Computed values

We ran PBEsol at r2SCAN's lattice on the complex formed by a Si dopant on a La site and a N dopant on an O site in A-La2O3 (q = 0 e, O site (CN = 4), C1 symmetry, approximately Cs) and found that its ⟨d(Si–O)⟩ over 3 O neighbors of the defect Si is 1.697 angstrom and its N–Si bond length at the defect is 1.719 angstrom.
When La on Al's site next to Si on Al's site in alpha-Al2O3 [R-3c] (charge -1, C1 symmetry) is calculated with HSE06 at r2SCAN's lattice, the ⟨d(Si–O)⟩ over 3 O neighbors of the defect Si is 1.698 angstrom.